First-principles data

HfBi (space group P2<sub>1</sub>3); DFT (r2SCAN); bulk elastic modulus 103 GPa
cadmium tin phosphide (CdSnP<sub>2</sub>) (space group Pna2<sub>1</sub>); DFT (r2SCAN); shear modulus μ 31 GPa; Young modulus 80 GPa
LiLuTi<sub>2</sub>O<sub>6</sub> (space group R3); DFT (r2SCAN); density 5.59 g/cm3; energy relative to competing phases 27 meV atom⁻¹; E<sub>coh</sub> per atom 6.57 eV/atom
Cd<sub>5</sub>P<sub>2</sub>I<sub>4</sub> (space group Pm); r2SCAN+rVV10; density 5.03 g/cm3; energy relative to competing phases 40 meV atom⁻¹; E<sub>coh</sub> per atom 2.20 eV/atom